Calculated properties

## ordered Na0.5Li0.5S (space group P3m1, trigonal)
PBEsol results
lowest q = 0 optical phonon frequency ν_opt (minus sign if imaginary): -48.93 cm-1